First-principles data

| Compound | System | Method | Remark | E_vac − E_CBM [eV] |
|---|---|---|---|---|
| Bi₃SbS₆ | nanosheet | DFT (PBEsol) | doubtful | 5.29 |
| SnSSe | nanosheet | DFT (PBEsol) | doubtful | 5.10 |